Simulation summary

When gaseous ZrBr3 (name: zirconium tribromide) is calculated with PBE0-D3(BJ)//ωB97X-D3(BJ), the vertical ionization energy is 7.83 eV.
We ran CCSD(T)//ωB97X-D3(BJ) on gaseous iBu (name: isobutyl radical) (remark: not checked against measurements) and found that its vertical ionization energy is 8.30 eV, its adiabatic ionization energy (the cation is rearranged) is 6.59 eV and its anion vertical detachment energy is 0.48 eV.
When gaseous Hf(NMe2)3(NEtMe) (name: tris(dimethylamido)(ethylmethylamido)hafnium) is calculated with PBE0-D3(BJ)//ωB97X-D3(BJ) (remark: not checked against measurements), the vertical ionization energy is 7.06 eV and the adiabatic ionization energy is 6.71 eV.
We ran CCSD(T)//ωB97X-D3(BJ) on gaseous GeH2(NH2) (name: amidodihydridogermanium) (remark: not checked against measurements) and found that its vertical ionization energy is 7.70 eV, its adiabatic ionization energy is 6.80 eV, its vertical electron affinity is 0.67 eV, its adiabatic electron affinity is 1.41 eV and its anion vertical detachment energy is 2.21 eV.
When gaseous AlCl3(C2H4) (name: trichloro(ethylene)aluminium) is calculated with PBE0-D3(BJ)//ωB97X-D3(BJ) (remark: not checked against measurements), the vertical ionization energy is 10.73 eV, the vertical electron affinity is 0.17 eV, the adiabatic electron affinity is 1.95 eV and the anion vertical detachment energy is 3.20 eV.
We ran ωB97M-V//ωB97X-D3(BJ) on gaseous SiF3(OiPr) (name: trifluoro(isopropoxy)silane) (remark: not checked against measurements) and found that its vertical ionization energy is 11.43 eV and its adiabatic ionization energy is 10.40 eV.
We ran CCSD(T)//ωB97X-D3(BJ) on gaseous Ge(SH)2 (name: bis(sulfanyl)germanium) (remark: not checked against measurements) and found that its vertical ionization energy is 9.33 eV, its adiabatic ionization energy is 9.00 eV, its vertical electron affinity is 0.60 eV, its adiabatic electron affinity is 0.91 eV and its anion vertical detachment energy is 1.44 eV.
We ran ωB97M-V//ωB97X-D3(BJ) on gaseous SiF3 (name: silicon trifluoride) (remark: not checked against measurements) and found that its vertical ionization energy is 10.52 eV, its vertical electron affinity is 1.76 eV and its anion vertical detachment energy is 3.25 eV.
We ran r2SCAN-D4//ωB97X-D3(BJ) on gaseous GaH(OH)2 (name: hydridodihydroxogallium) (remark: not checked against measurements) and found that its vertical ionization energy is 10.78 eV, its adiabatic ionization energy is 10.22 eV, its adiabatic electron affinity is 0.36 eV and its anion vertical detachment energy is 1.37 eV.
When gaseous SiH2(SH) (name: dihydrido(sulfanyl)silicon) is calculated with ωB97M-V//ωB97X-D3(BJ) (remark: not checked against measurements), the vertical ionization energy is 8.08 eV, the adiabatic ionization energy is 7.20 eV, the vertical electron affinity is 1.00 eV, the adiabatic electron affinity is 1.79 eV and the anion vertical detachment energy is 2.39 eV.
We ran r2SCAN-D4//ωB97X-D3(BJ) on gaseous CoBr3 (name: cobalt tribromide) (remark: not checked against measurements) and found that its vertical ionization energy is 10.08 eV, its adiabatic ionization energy (the cation is rearranged) is 10.41 eV and its adiabatic electron affinity is 3.74 eV.
When gaseous BMe(OtBu) (name: (tert-butoxo)(methyl)boron) is calculated with PBE0-D3(BJ)//ωB97X-D3(BJ) (remark: not checked against measurements), the vertical ionization energy is 7.03 eV, the adiabatic ionization energy is 5.34 eV, the adiabatic electron affinity is -0.05 eV and the anion vertical detachment energy is 0.26 eV.